At the transition-state theory on rev-vdW-DF2//r²SCAN+rVV10 level, the reaction O-[C5H15N2Si]* + MoO2Cl2 → O-MoOCl2(O[C5H15N2Si])* at a full inhibitor layer of tris(dimethylamino)(methyl)silane (bound by SiMe(NMe2)3 + H* → SiC5H15N2* + C2H7N; 1.4 per nm²) on amorphous SiO₂ with 4.1×10¹⁴ OH/cm² (1.45 nm² cell, gas at 10 Pa) (remark: not checked against measurements; a higher saddle may lie on the way; an unconfirmed saddle; one patch of a glass that a learned potential made; other bonds change too; the slab has a lower form; with estimated vibrations) shows a log10 of the forward rate constant from the adsorbed state (s⁻¹) at 400 °C of 8.3.